DFT results

Calculations on Ti(CH3CH(CH3)O)2(NH2) adsorbed on N/Ti-terminated TiN(100) with rev-vdW-DF2 yield a d_C–O of the adsorbed species of 1.43 Å and a d_Ti–N of the adsorbed species of 2.05 Å.
With rev-vdW-DF2, we obtain for CH3N(CH2)CH2CH(CH3)O adsorbed on Ni-terminated δ-Ni2Si(100) (axes b < a < c) a d_C–O of the adsorbed species of 1.44 Å.
Calculations on Al(CH3CH(CH3)O)(N(CH3)2)2 adsorbed on Al-terminated γ-TiAl(110) with rev-vdW-DF2 yield a d_C–O of the adsorbed species of 1.46 Å, a longest aluminum-nitrogen bond length in the adsorbate of 1.99 Å and a longest carbon-nitrogen bond length in the adsorbate of 1.48 Å.
With rev-vdW-DF2, we obtain for RhCl(CO)2 adsorbed on the Al/Rh termination of RhAl(110) (remark: some starts fell apart, so it may be short-lived) a d_C–O of the adsorbed species of 1.18 Å and a d_Rh–Cl of the adsorbed species of 2.58 Å.